| Crystal | Space group | Case | Functional | Remark | Result | observed |
|---|---|---|---|---|---|---|
| Cs4NaLiB2P4 | Cm | - | GGA-PBEsol | - | calculated lowest direct band-gap energy E_dir 1.909 eV | - |
| intermetallic Hf₂Sn | I4/mcm, no. 140 | - | PET-OMAD-S (machine-learned potential) | - | bulk elastic modulus 116 GPa | - |
| C₂H₃N | P2₁/c, no. 14 | under an applied pressure of 1.5 GPa | HSE06+D3(BJ) | - | calculated lowest direct band-gap energy E_dir 8.250 eV | - |
| RbIrS₂ (rubidium iridium sulfide) | P6₃/mmc, no. 194 | - | GGA-PBEsol | without LO-TO splitting | top zone-centre optical mode 344 cm-1 | - |
| zinc-blende ZnSe | - | - | PET-MAD-S 1.6 (machine-learned potential) | - | longitudinal wave velocity of the polycrystalline aggregate 4.375 km/s; polycrystalline transverse sound velocity 2.393 km/s; Debye characteristic temperature from elastic data 280.5 K | longitudinal speed of sound = 4.58 km/s, transverse speed of sound = 2.46 km/s, Debye temperature = 270 K (cubic, single crystal) |
| intermetallic MgZrSc₅Sn | Amm2, no. 38 | - | MACE-MPA-0 (machine-learned potential) | - | volume per atom 23.1 Å^3/atom | - |
| PuOs₂Ge₂ (plutonium osmium germanide) | I4/mmm, no. 139 | - | GGA-PBEsol | - | volume per atom 17.4 Å^3/atom | - |
| Ag₃Cd₂BiO₆ (silver cadmium bismuth oxide) | C2/m, no. 12 | - | GGA-PBEsol | - | frequency of the lowest Γ-point optical mode (negative values denote imaginary frequencies) 31.45 cm-1 | - |